Computed values

a-In-Ga-Zn-O (In:Ga:Zn = 1:1:4) containing an H_i defect, Fermi level at the conduction band edge, relative to ½H2
functional: HISS
remark: a learned potential made the glass; not checked against measurements
σ_Ef at the most stable site, over samples, q = +1: 0.18 eV
SD over samples of E_f at the most stable site (q = -1, hydride only at q = -1): 0.24 eV